DFT results

bond scission step Si(CH₃)(OC(CH₃)(CHC(CH₃)(O)))(a) → SiOC(CH₃)(CHC(CH₃)(O))(a) + CH₃(a) on the Ir(111) facet by harmonic transition-state theory on r2SCAN+rVV10//rev-vdW-DF2 (remark: the same calculation in rev-vdW-DF2 missed its lab check on barriers) -> log10 of the forward rate constant in s⁻¹ (200 °C) 0.9, log10 of the forward rate constant in s⁻¹ (300 °C) 3.0, log10 of the forward rate constant in s⁻¹ (400 °C) 4.4, log10 of the backward rate constant in s⁻¹ (300 °C, per site at unit coverages) 8.4